Calculated properties

- Mg₆ZrS₈ [Fm3̄m]: PBEsol εs 17.6
- ordered Cs₀.₅Na₀.₅MgSb [P4mm]: PBEsol (remark: doubtful) εs 14.0